{"formula": "CaLaCuGaO5", "sg": "Cm", "xc": "r²SCAN+U", "Ga 4s electron count per atom (filled states)": 0.5, "occupied Ga 4s band centre relative to the VBM [eV]": -6.37, "Ga 4p electron count per atom (filled states)": 0.8, "occupied Ga 4p band centre relative to the VBM [eV]": -4.09, "O 2p electron count per atom (filled states)": 5.0, "occupied O 2p band centre relative to the VBM [eV]": -2.95}
{"formula": "BaMg2Zn2", "sg": "I4/mmm", "xc": "r2SCAN", "hyperbolic bandwidth [eV]": 0.00, "mean interband ε″ (800–2500 nm)": 24}
{"formula": "UNp2O6", "sg": "Immm, orthorhombic", "xc": "r2SCAN", "V/N [Å^3/atom]": 13.4}
{"formula": "C6H4N2O7", "sg": "P21", "xc": "r²SCAN+rVV10", "C44 [GPa]": 15.0, "C55 [GPa]": 18.1, "C66 [GPa]": 14.0, "C15 [GPa]": 14.0, "C25 [GPa]": -3.5, "C35 [GPa]": 9.9}
{"formula": "W2MoS6", "sg": "P3m1, trigonal", "xc": "r²SCAN+rVV10", "electron effective mass mn* (density of states) [m0]": 1.6, "Nc at 300 K [cm^-3]": 5.2e+19, "E_CB2 − E_CB1 [eV]": 0.37, "hole effective mass mh* [m0]": 0.90, "m*_DOS,h [m0]": 0.84, "effective density of states for holes at T = 300 K [cm^-3]": 1.9e+19}
{"formula": "Y2Mg3In3", "sg": "Pmmm, orthorhombic", "xc": "r2SCAN", "real part of the dielectric constant at a wavelength of 633 nm": -3.1, "imaginary relative permittivity (2nk) at 633 nm": 25}
{"formula": "Sr2CrPuO6", "sg": "P-1, triclinic", "xc": "r²SCAN+U", "Cr–O nearest-neighbor distance [Å]": 1.99, "Pu–O nearest-neighbor distance [Å]": 2.11, "Sr–O nearest-neighbor distance [Å]": 2.54}
{"formula": "CuZnAl2", "sg": "R-3m, rhombohedral", "xc": "r2SCAN", "zz component of the Cu electric-field-gradient tensor in its principal axis system [×10²¹ V/m²]": -1.27, "asymmetry parameter η of the Cu EFG tensor": 0.00, "unsigned quadrupole coupling constant (QCC) of Cu [MHz]": 6.75, "highest-frequency Cu NQR line [MHz]": 3.37, "zz component of the Zn electric-field-gradient tensor in its principal axis system [×10²¹ V/m²]": -4.29, "asymmetry parameter η of the Zn EFG tensor": 0.00}
{"formula": "Ba2U3S8", "sg": "C2/m", "xc": "r²SCAN+rVV10", "U–S nearest-neighbor distance [Å]": 2.66, "Ba–S nearest-neighbor distance [Å]": 3.08}
{"formula": "CoIrAl2", "sg": "P4/mmm, tetragonal", "xc": "r2SCAN", "Co 3d partial density of states at the Fermi level per eV per Co atom": 0.24, "Ir 5d partial density of states at the Fermi level per eV per Ir atom": 0.15, "Al 3p partial density of states at the Fermi level per eV per Al atom": 0.080}
{"formula": "BaEuAg2Se2F2", "sg": "P4mm, tetragonal", "xc": "r2SCAN", "V/N [Å^3/atom]": 21.1}
{"formula": "CsLaSnSe3", "sg": "P21/m, monoclinic", "xc": "r²SCAN+rVV10", "average Bader volume per Cs atom [Å3]": 39.3, "average Bader volume per La atom [Å3]": 22.2, "average Bader volume per Sn atom [Å3]": 25.9, "average Bader volume per Se atom [Å3]": 40.9}
{"formula": "Mg6Zn7", "sg": "R-3m, rhombohedral", "xc": "r2SCAN", "reflectance at 450 nm [%]": 83, "reflectance at 550 nm [%]": 84, "reflectance at 633 nm [%]": 83, "reflectance at 650 nm [%]": 83}
{"formula": "MoZnAl2", "sg": "I4/mmm, tetragonal", "xc": "r2SCAN", "remark": "metallic, and in good metals electrons carry most of the heat", "electronic thermal conductivity from the Wiedemann–Franz law at 300 K [W m⁻¹ K⁻¹]": 52, "K/G": 1.36, "longitudinal wave velocity [km/s]": 7.07, "transverse elastic wave velocity vt [km/s]": 4.31, "vm [km/s]": 4.76, "ΘD [K]": 580, "glass limit of κ_lat [W m⁻¹ K⁻¹]": 1.5}
{"formula": "Li4CdO3", "sg": "R-3m, rhombohedral", "xc": "r2SCAN", "formation energy per atom [eV atom⁻¹]": -1.80}
{"formula": "EuSn2I6", "sg": "R-3m, rhombohedral", "xc": "r²SCAN+rVV10", "effective density of states for holes at T = 300 K [cm^-3]": 4.9e+20, "energy separation to the next valence band of the same spin [eV]": 0.00, "energy separation between the spin-up and spin-down valence-band maxima [eV]": 1.80}